| Formula | Symmetry | Case | Functional | Remark | Result |
|---|---|---|---|---|---|
| ferroelectric orthorhombic HfO2 | - | Sc–C defect pair (Sc_Hf–C_O), charge -1, at a 3-fold site of O, C1 symmetry, local vibrational mode: the only one | r2SCAN meta-GGA | its lab check passed, but had no case like this; the structure may be metastable in r2SCAN; may lie within the host's longitudinal optical band | harmonic wavenumber 802 cm-1; harmonic wavenumber (¹⁸O in place of ¹⁶O at an O 1.55 Å from the defect's C) 797 cm-1 |
| 4-atom Au cluster on the bare (001) surface of tetragonal, β-Mo2N-type W2N | - | most stable flat-lying geometry | GGA-PBEsol | the surface is metastable, as it has a lower form | shortest Au-Au distance within the cluster 2.92 Å; shortest distance to a surface W atom 2.70 Å; net Bader charge on the cluster -1.87 e; net Hirshfeld spin moment on the cluster 0.0 μB; adhesion energy against the free cluster frozen in this shape (positive if bound) 11.16 eV |
| As dangling bond (back-bonded to two Ga and one Al) near the Al2O3/As-terminated GaAs(001) interface | - | 1.0 Å into the GaAs from interface 2, the lower As-terminated (001) face of GaAs against Al2O3, total charge +1, reaction: As-H + H on an anion → bare As + H2 | r2SCAN meta-GGA | one path at one site in one model; the bonds that change differ from those named; an end point may not be fully relaxed; more than one step, with one saddle converged; a lower spin state wasn't relaxed; not checked against measurements | reverse barrier 1.89 eV |
| gaseous PEt2⁻ | - | singlet, anion of: diethylphosphorus | ωB97X-D3(BJ) | - | zero-point energy 3.560 eV |
| hexagonal intermetallic YNiIn | P-62m, #189 | r2SCAN-relaxed structure | HSE06 + Boltzmann transport with a constant mean free path | not checked against measurements | transverse orbital magnetoresistance Δρ/ρ (averaged over three axes, with field times mean free path at 100 T nm) 2.8 %; transverse orbital magnetoresistance Δρ/ρ (averaged over three axes, with field times mean free path at 1000 T nm) 53 %; longitudinal orbital magnetoresistance Δρ/ρ (averaged over three axes, with field times mean free path at 100 T nm) 1.3 %; longitudinal orbital magnetoresistance Δρ/ρ (averaged over three axes, with field times mean free path at 1000 T nm) 20 % |
| amorphous SiO2 with 4.1 OH per nm² | - | reaction [C2H3O2]* + TiCl4 → Cl* + [C2H3O2]TiCl3 at a full inhibitor layer of acetic acid (bound by AcOH + OH* → C2H3O2* + H2O; 3.4 per nm²), less one molecule per cell,, 1.45 nm² cell | ωB97M-V//r2SCAN+rVV10 | not checked against measurements; one patch of a glass that a learned potential made; the slab has a lower form | reaction energy (from the separated reactants to the adsorbed products) -0.65 eV; reaction energy (from the separated reactants to the separated products) 0.32 eV |
| sapphire (Al2O3) | - | Sb incorporated on the Al sublattice (Sb_Al) | HSE06 hybrid DFT | - | distance from the Sb atom to its nearest neighbour, O (charge -2) 2.08 Å; displacement of the Sb atom from the lattice site (charge -2) 0.76 Å; distance from the Sb atom to its nearest neighbour, O (charge -4) 2.08 Å; displacement of the Sb atom from the lattice site (charge -4) 0.97 Å |
| hexagonal SiC | P63mc, #186 | Sc on Si's site at the stacking fault (4,1) on (0001), 4H stacking, Zhdanov indices ordered towards the Si face, total charge -1 e | PBEsol on rescaled r2SCAN geometries (VASP) | not checked against measurements; uncertain by about 0.005 eV from the potential step across the fault | segregation energy (on the site nearest the fault plane, negative if bound, from the bulk's cubic site, from the side of the polar fault on which the guest's energy is lower) 0.184 eV; segregation energy (on the lowest site near the fault, negative if bound, from the bulk's cubic site, from the side of the polar fault on which the guest's energy is lower) 0.090 eV |
| antipolar orthorhombic (Pbca) ZrO2 with Sr on 3.12% of the cation sites and compensating vacancies on 1.56% of the O sites | - | clamped to the polar phase's (111) plane at -3% biaxial strain, in its own lowest orientation, one quasi-random Zr31SrO63 cell | r2SCAN+rVV10 | not checked against measurements | shortest edge of the pseudocubic cell 4.995 Å; middle edge of the pseudocubic cell 5.062 Å; longest edge of the pseudocubic cell 5.212 Å |
| amorphous In-Ga-Zn-O (In:Ga:Zn = 3:1:1) | - | In atom (neighbours O at 2.03, 2.16, 2.16, 2.16 and 2.20 Å; nearest metal In at 2.98 Å; 2.66 Å from the defect) at an O vacancy (charge +1; the missing O was bonded to 3 In; nearest metals In at 1.9 Å, In at 2.1 Å, In at 2.7 Å, Zn at 3.2 Å and In at 3.6 Å) | HSE06 on r2SCAN geometries | a learned potential made the glass; this form is never the stable one in HSE06 | net s spin on the atom (in its PAW sphere) -0.001 electrons; net p spin on the atom (in its PAW sphere) -0.001 electrons; net d spin on the atom (in its PAW sphere) 0.000 electrons |
| B-Ta2O5 | - | Mg interstitial (Mg_i) | DD-RSH-CAM | a lower state may be missing; this method missed its lab check on levels | emission width at 300 K (hole capture at charge +1) 0.66 eV |
| gas-phase dissociative ionization e⁻ + MeCHO → CH3CO⁺ + H + 2 e⁻ | - | parent molecule: acetaldehyde | r2SCAN-D4//ωB97X-D3(BJ) | - | thermochemical threshold energy at 0 K 10.67 eV |
| tetragonal Ta3Ru5B2 (tantalum ruthenium boride) | P4/mbm, #127 | r2SCAN-relaxed structure | r2SCAN with spin–orbit coupling + Boltzmann transport with a constant relaxation time | the same calculation in r2SCAN missed its lab check on Hall coefficients for a constant mean free path; so anisotropic that a polycrystal's value can lie far from the mean | ordinary weak-field Hall coefficient at 295 K (negative if electron-like) (field along a) -8.43 ×10⁻¹⁰ m³/C; ordinary weak-field Hall coefficient at 295 K (negative if electron-like) (field along c) 27.9 ×10⁻¹⁰ m³/C; ordinary weak-field Hall coefficient at 295 K (negative if electron-like) (averaged over directions) 3.69 ×10⁻¹⁰ m³/C |
| Al0.75Sc0.25N in the zinc blende structure with magnesium occupying 12.5% of the cation sites and compensating vacancies at 4.17% of the nitrogen sites | - | zero stress, one Al30Sc12Mg6N46 special quasirandom structure (SQS) | r2SCAN+rVV10 | - | volume per cation site 23.47 Å³ |
| dmpd adsorbed on Ru(0001) | - | dmpd: 2,4-dimethylpentadienyl | RPBE//rev-vdW-DF2 | the same calculation in rev-vdW-DF2 missed its lab check | formation energy (against CH4(g) and H2(g)) 6.97 eV |
| bare RuAl(110) | - | Cl atom (bonded to W, and to Ru of the surface; Cl-W 2.42 Å, Cl-surface Ru 2.44 Å) of intact adsorbed WOCl4, coverage 1.00 per nm² | r2SCAN ΔSCF on r2SCAN+rVV10 geometries | not checked against measurements; at best metastable, as a reacted form is lower | core-level Cl 2p3/2 binding-energy shift (relative to Cl bonded to W in gaseous WOCl4, after adding the adsorbate-free surface's work function) -2.67 eV; initial-state part of the Cl 2p3/2 shift (relative to Cl bonded to W in gaseous WOCl4, after adding the adsorbate-free surface's work function) -0.20 eV; final-state (screening) part of the Cl 2p3/2 shift (relative to Cl bonded to W in gaseous WOCl4, after adding the adsorbate-free surface's work function) -2.47 eV |
| the gas-phase dissociation Nb(NtBu)(OH)2⁺ → Nb(NtBu)(OH)⁺ + OH | - | - | ωB97M-V//ωB97X-D3(BJ) | not checked against measurements | dissociation energy at 0 K 4.86 eV |
| gas-phase ion-pair formation e⁻ + MoCl(PMe3) → MoCl⁻ + PMe3⁺ + e⁻ | - | - | r2SCAN-D4//ωB97X-D3(BJ) | not checked against measurements; a ground state's spin is unsure | thermochemical threshold energy at 0 K 8.04 eV |
| planar-constrained hexagonal h-AlN with 8.33% of the cations replaced by Er | - | zero stress, one Al44Er4N48 special quasirandom structure (SQS) | r2SCAN+rVV10 | - | effective coordination number of Al 4.5; mean bond length of Al 1.954 Å; effective coordination number of Er 4.9; mean bond length of Er 2.192 Å; effective coordination number of N 4.4; mean bond length of N 1.964 Å |
| ferroelectric orthorhombic ZrO2 | - | Ti incorporated on the Zr sublattice (Ti_Zr) | DD-RSH-CAM | the carriers may be the host's own; a charge may not be stable; this method missed its lab check | highest stable charge 2 e |
| gas-phase dissociative electron attachment e⁻ + MoCp2(OH)2 → MoCp(OH)2⁻ + Cp | - | - | r2SCAN-D4//ωB97X-D3(BJ) | not checked against measurements | thermochemical threshold energy at 0 K 1.59 eV |
| (Mg, Hf)-codoped w-AlN with Mg on 16.7% and Hf on 16.7% of cation sites | - | (0001) film, 0% biaxial strain, one Al32Mg8Hf8N48 SQS | r2SCAN+rVV10 | the same calculation in HSE06 missed its lab check | calculated band gap (counting any defect levels) 2.7 eV |
| amorphous In-Ga-Zn-O (In:Ga:Zn = 2:1:2) | - | O atom (bonded to 1 In, 2 Ga and 1 Zn; to 2 Ga and 1 Zn without the defect; 2.27 Å from the defect) at interstitial H (charge -1; as H on metal; nearest metals Ga at 1.7 Å, In at 1.9 Å, In at 3.0 Å, Ga at 3.0 Å and In at 3.2 Å) | LAK on r2SCAN geometries | such values missed their lab check; a learned potential made the glass; usually not the lowest form at this charge | quadrupole coupling C_Q of ¹⁷O -2.01 MHz |
| the reaction MoO(CH3)Cl* → MoOCl* + CH3* on Mo(110) | - | - | r2SCAN+rVV10//rev-vdW-DF2 | the same calculation in rev-vdW-DF2 missed its lab check; an earlier saddle may be higher | activation barrier from the adsorbed reactant 0.14 eV |
| gas-phase reaction CuCp(N2) → CuCp + N2 | - | - | PBE0-D3(BJ) | this method missed its lab check | bond dissociation enthalpy at 298 K 117.9 kJ/mol; reaction entropy at 298 K and 1 bar 142 J/(mol K) |
| the 180° domain wall on (110) in tetragonal KNbO3 | - | at -1% biaxial strain across the polar axis | GGA-PBEsol | not checked against measurements | wall energy 19.3 mJ/m²; change in polarization across the wall 91.0 μC/cm² |
| clean W(110) | - | reaction SiMe2(nOct)(NMe2) → SiC11H26N* + CH3* (SiMe2(nOct)(NMe2) = (dimethylamino)dimethyl(octyl)silane), in-plane cell area 1.48 nm² | r2SCAN+rVV10 | crowded by its periodic images | Si-C distance at the transition state (a bond that the reaction breaks) 2.06 Å; lower bound on the transition state's imaginary frequency 117 cm-1 |
| amorphous Si3N4 with 4.3 NH2 and 4.3 NH per nm² | - | reaction [C2H3O2]* + Ru(EtCp)2 → EtCp* + [C2H3O2]Ru(EtCp) (Ru(EtCp)2 = bis(ethylcyclopentadienyl)ruthenium) at a full inhibitor layer of acetic acid (bound by AcOH + NH2* → C2H3O2* + NH3; 4.3 per nm²), less one molecule per cell,, 1.16 nm² cell, gas at 10 Pa | transition-state theory on optB88-vdW//r2SCAN+rVV10 | not checked against measurements; from a constrained structure, not a true saddle; its edge-sharing tetrahedra may be unusually reactive; one patch of a glass that a learned potential made; the final products' energy is unknown; the slab has a lower form; with estimated vibrations | log10 of the net rate per site in s⁻¹, ignoring competing reactions (150 °C) -48.9; log10 of the net rate per site in s⁻¹, ignoring competing reactions (250 °C) -39.8; log10 of the net rate per site in s⁻¹, ignoring competing reactions (350 °C) -33.6 |
| isolated neutral P–Ta atom pair | - | interaction energy as a fraction of the bare internuclear repulsion, lowest state identified | scalar-relativistic r2SCAN | not checked against measurements | screening function (0.6 Å apart) 0.0318; screening function (0.7 Å apart) 0.0218; screening function (0.8 Å apart) 0.0154 |
| hydrogen-terminated Si(001)-2×1 surface | - | reaction SnCl2(g) + H* → SnHCl2* (insertion in a surface bond) at a surface Si atom, A_cell = 2.36 nm² | RPBE//r2SCAN+rVV10 | not checked against measurements | activation barrier (from the adsorbed state) 1.38 eV; transition-state energy (relative to the separated reactants) 1.70 eV; reverse barrier 1.38 eV; overall barrier (largest rise from any state to a later one) 1.70 eV |
| gas-phase dissociative ionization e⁻ + GaMe(SMe) → Ga(SMe)⁺ + CH3 + 2 e⁻ | - | - | ωB97M-V//ωB97X-D3(BJ) | not checked against measurements | thermochemical threshold energy at 0 K 9.38 eV |
| orthorhombic RhSi (rhodium silicide) | Pnma, #62 | jump of one host Si atom into a neighboring Si vacancy, d = 3.09 Å, Δ(x, y, z) = (0, -1, 0) in fractional coordinates | r2SCAN meta-GGA | not checked against measurements; the jump passes through an intermediate minimum | energy barrier 0.92 eV |